## Sb2SeTe2, isolated sheet, uniaxial Δa/a0 = +0.5%, with a the shortest lattice vector
HSE06@PBE results
remark: doubtful
conduction band minimum below the vacuum level: 4.39 eV